Within r2SCAN meta-GGA, Au1 Pd2 Sn4 (C2/m) is found to have an ε2 at 3 eV excluding the intraband (Drude) term of 11 and an ε2 at 5 eV excluding the intraband (Drude) term of 5.2.